Calculations on Sr<sub>8</sub>ScHfV<sub>6</sub>O<sub>24</sub> (space group Pm-3m) with r²SCAN yield a volume of 11.9 Å³/atom.
Calculations on pyrochlore Lu<sub>2</sub>V<sub>2</sub>O<sub>7</sub> with r2SCANh yield a band gap by r2SCANh of 1.28 eV and an excess of the least direct gap over the band gap by r2SCANh of 0.33 eV.